Ta2CaSrO6 in I-42m, No. 121, biaxially strained by +3% in the (110) plane, cell otherwise fixed by MACE-MPA-0 (machine-learned potential) -> energy relative to the unstrained cell 30.19 meV/atom, mean in-plane stress, positive in tension 11.35 GPa
Nb4Co7Cu in P2/m, +1.5% uniaxial strain along [001] by SevenNet-0 (machine-learned potential) -> energy relative to the unstrained cell 1.059 meV/atom, uniaxial stress, positive in tension 1.743 GPa